{"compound": "ZnO", "system": "Pt hopping between interstitial positions, wurtzite, singly positive, unpaired electrons: 1", "method": "RPA+ on r2SCAN's orbitals", "remark": "this method missed its lab check", "E_m in the (0 0 1) plane [eV]": 0.55}
{"compound": "spinel ZnGa2O4", "space_group": "Fd-3m", "system": "O migration by the vacancy mechanism, charge: -2, path: the easiest", "method": "r2SCAN on a learned potential's paths", "migration energy barrier [eV]": 1.24}